At the r²SCAN level, monoclinic RhCu₄Zn (C2/m) shows a volume-normalized absorption cross section of a small nanosphere in water (400–700 nm) of 15 μm²/μm³ and a volume-normalized absorption cross section of a small nanosphere in water (700–1350 nm) of 4.6 μm²/μm³. According to r²SCAN, tetragonal Al₂CrS₄ (I-4) has a mean local plus induced spin moment per Cr atom of 4 Bohr magnetons. According to r2SCAN+U, orthorhombic Pu₃HfO₇ (Cmcm) has an average volume of plutonium atoms by Bader partitioning of 17.2 Å³, an average volume of hafnium atoms by Bader partitioning of 10.2 Å³ and an average volume of oxygen atoms by Bader partitioning of 13.6 Å³. According to r²SCAN, monoclinic ZrPdSi (P2₁/m) has a real part of the dielectric constant at a wavelength of 633 nm of 9.1 and an Im(ε) at 633 nm of 26. At the r²SCAN level, hexagonal TaNb₄S₈ (P6₃/mmc) shows an ω_p of 1.01 eV, a r.m.s. Fermi speed of 1.63 ×10⁵ m/s, a ρ_0λ product of 97.7 ×10⁻¹⁶ Ω m², a ħω_p,min of 0.99 eV, a largest intraband plasma frequency of 1.06 eV and a best-axis ρλ of 76.9 ×10⁻¹⁶ Ω m². At the r2SCAN shifted to the HSE06 gap level, α-Li₂ZnGeS₄ shows a lowest photon energy with direct absorption coefficient α_dir ≥ 1 μm⁻¹ of 4.08 eV, a calculated optical absorption onset relative to E_g of 0.18 eV, a lowest photon energy with direct absorption coefficient α_dir ≥ 10 μm⁻¹ of 4.34 eV, an optical absorption coefficient for vertical transitions at a wavelength of 589 nm of 0.00 per μm and a η_max of an ideal 0.5 μm thick solar cell (direct transitions only) of 0.0 %. At the r²SCAN level, HfTi2InC (P4/mmm) shows a calculated E_g^SOC of 0.00 eV. According to r2SCAN+rVV10, tetragonal LaInBi₂ (P4/mmm) has a n(Bi 6s) per atom summed over filled states of 1.7, a DOS-weighted average of E − E_F over occupied Bi 6s states of -11.00 eV, a n(Bi 6p) per atom summed over filled states of 3.2 and a DOS-weighted average of E − E_F over occupied Bi 6p states of -2.72 eV. According to r2SCAN+U, triclinic NaSn₂MoF₈ (P-1) has a magnetization M of 0.25 Bohr magnetons per atom. According to r2SCAN+rVV10, orthorhombic YZnTe₂ (Amm2) has an imaginary part of the dielectric constant due to interband transitions at 0.5 eV of 0.00, an imaginary part of the dielectric constant due to interband transitions at 0.75 eV of 0.00, an imaginary part of the dielectric constant due to interband transitions at 1 eV of 0.02, an imaginary part of the dielectric constant due to interband transitions at 1.25 eV of 0.31, an imaginary part of the dielectric constant due to interband transitions at 1.5 eV of 2.3 and an imaginary part of the dielectric constant due to interband transitions at 2 eV of 7.2. According to r²SCAN, Sc3Hf4Zr2 (P-1) has an ω_p of 1.98 eV, a r.m.s. Fermi speed of 2.09 ×10⁵ m/s, a ρ_0λ product of 28.7 ×10⁻¹⁶ Ω m², a ħω_p,min of 1.64 eV, a largest intraband plasma frequency of 2.23 eV and a best-axis ρλ of 23.3 ×10⁻¹⁶ Ω m². At the r²SCAN level, CaPtSi2 (Cmcm) shows an imaginary part of the dielectric constant due to interband transitions at 0.5 eV of 43, an imaginary part of the dielectric constant due to interband transitions at 0.75 eV of 23, an imaginary part of the dielectric constant due to interband transitions at 1 eV of 20, an imaginary part of the dielectric constant due to interband transitions at 1.25 eV of 17, an imaginary part of the dielectric constant due to interband transitions at 1.5 eV of 12 and an imaginary part of the dielectric constant due to interband transitions at 2 eV of 7.8.